Computed values

| compound | system | functional | remark | E_B(Rh 3d5/2) (E_F = 0, calibrated to one experimental line) [eV] | Rh 3d5/2 relative binding energy (substrate line set to zero) [eV] | Rh 3d5/2 core-level shift excluding final-state screening, relative to the same line of the substrate [eV] | final-state contribution to the Rh 3d5/2 core-level shift relative to the substrate peak [eV] |
|---|---|---|---|---|---|---|---|
| bare Rh(111) | surface Rh atom (bonded to H and 9 Rh, and to Si of the adsorbate; 0.1 Å above the adsorbate-free surface's top heavy atom; one of 6 alike) beside reacted trisilylamine (split into H3NSi3 (on Rh) and 6 × H (on Rh)), coverage 1.01 per nm² | r2SCAN ΔSCF on r2SCAN+rVV10 geometries | its lab check passed, but had no case like this; other products may be lower | 307.12 | -0.10 | -0.40 | 0.30 |